According to r2SCAN+U, a random alloy of BaCo0.75Mg0.25F4 (Cc) has a mean Co–F NN distance of 2.05 Å and a mean Mg–F NN distance of 2.00 Å.